Calculated properties

According to DFT-r2SCAN, PPr2Si [Cmcm] (remark: another defect is cheaper) has an energy of the cheapest swap of two unlike atoms of 7.15 eV.
According to DFT-r2SCAN, CuFePt2 [I4/mmm] has an energy of the cheapest swap of two unlike atoms of 0.68 eV.
At the r2SCAN+rVV10 level, Cu2InTe3 [Cc] shows an energy of the cheapest swap of two unlike atoms of 0.26 eV.
According to DFT-r2SCAN, N2SrZn2 [P-3m1] has an energy of the cheapest swap of two unlike atoms of 3.48 eV.
According to DFT-r2SCAN, B20 MnSi [P2_13] has an energy of the cheapest swap of two unlike atoms of 2.74 eV.
At the DFT-r2SCAN level, AlCo2Lu2 [Immm] shows an energy of the cheapest swap of two unlike atoms of 0.95 eV.
According to DFT-r2SCAN, SiTi3 [P4_2/n] has an energy of the cheapest swap of two unlike atoms of 2.82 eV.
At the DFT-r2SCAN level, AsInTe [Pnma] (elements: metals) shows an energy of the cheapest swap of two unlike atoms of 0.64 eV.
According to DFT-HSE06, GeLi2S4Sr [I-42m] has an energy of the cheapest swap of two unlike atoms of 1.52 eV.
According to DFT-r2SCAN, CaN5Ti4 [I4/m] has an energy of the cheapest swap of two unlike atoms of -0.75 eV.
According to r2SCAN+rVV10, Lu2GeTe [R-3m] has an energy of the cheapest swap of two unlike atoms of 0.77 eV.
At the DFT-r2SCAN level, YRu2Ge2 [I4/mmm] shows an energy of the cheapest swap of two unlike atoms of 3.18 eV.